DFT results

r2SCAN run on Mo solutes at the symmetric Σ11 (113)[11̄0] tilt boundary in fcc Rh, substituting for Rh, 8.35 solute atoms per nm² (remark: the solute's site lies off the boundary plane) finished: shortest Mo-Rh distance = 2.49 Å, shortest Mo-Mo distance = 2.69 Å, Bader charge of the Mo solute = 0.86 e, expansion normal to the boundary, relative to the clean one = 0.05 Å